formula & symmetry & case & functional & remark & result \\
\hline
Br$_2$Cu$_6$FI$_3$ & P31m & - & PBEsol & - & max. Γ phonon freq. (computed cell) 301.1 cm⁻¹ \\
WVS2Se2 & P-6m2 & neutral W vacancy, 24-atom cell & PBE+D3(BJ) & - & average outward displacement of the defect's nearest neighbors -0.048 angstrom; maximum host-atom displacement 0.049 angstrom \\
K2MgCrF6 & I4/mmm & - & LDA & doubtful: it includes the strain energy of another functional's geometry & E$_{form}$ -3.00 eV per atom \\
ordered Sn$_{0.75}$Ge$_{0.25}$ & P$\bar{4}$m2 & - & PET-MAD-S 1.6 (machine-learned potential) & - & V/N 32.3 Å^3/atom \\
ferroelectric sodium nitrite & - & (010) face, 13.5 Å thick & PBEsol & - & EA 4.36 eV \\
ordered Hf$_{0.5}$Ti$_{0.5}$Ge & Amm2 & (010) face, 5.7 Å thick & MS2 & doubtful: it includes the strain energy of another functional's geometry & surface energy σ 1.88 J m⁻² \\
magnesium silicon arsenide & R$\bar{3}$m & neutral V$_{\mathrm{Mg}}$, pure-element reservoirs, 52-atom supercell & vdW-DF-C09 & doubtful: it includes the strain energy of another functional's geometry & defect formation enthalpy ΔH$_f$ 1.62 eV \\
AgBiCs$_2$F$_6$ & Fm$\bar{3}$m & - & r²SCAN & - & lattice constant a 9.356 angstrom \\
2H-TaS2 & P63/mmc & sheet, 1 layer & PBE+D3(BJ) & - & energy of cleavage 0.53 J m⁻² \\
CoNiGeSi & P21/m & (010) surface, 6.5 Å film & PBEsol & - & workfunction 4.71 eV \\
Ag$_2$Cu$_3$Se$_4$ & P$\bar{4}$3m & Li$_{\mathrm{Ag}}$ (site 1 of 2), substitution level 1/8 & PBEsol & - & substitution energy -2.42 eV \\
ordered Cd$_{0.5}$Zn$_{0.5}$Se & R3m & (11$\bar{2}$0) face, 6.1 Å thick & LDA & - & average nearest-neighbor distance ⟨d$_{NN}$⟩ 2.424 angstrom; slab thickness between the outermost nuclei 4.599 angstrom; shortest interatomic contact 2.356 angstrom \\
Zn3SeTe2 & I-4m2 & - & r2SCAN+rVV10 & - & calculated maximum gap around the Fermi energy 1.596 eV; calculated energy gap between occupied and unoccupied states 1.596 eV \\
BrI$_3$P$_4$Sn$_4$ & Cm & - & PBEsol & - & V/N 29.2 Å^3/atom \\
In3AlGa2P3As3 & Cm & (010) surface, 18.3 Å film & PBEsol+D3 & doubtful: it includes the strain energy of another functional's geometry & surface energy σ 0.74 J m⁻² \\
tungsten(IV) sulfide & - & neutral V$_{\mathrm{W}}$ in a sheet, 36-atom simulation cell & PBEsol & - & EA 5.45 eV \\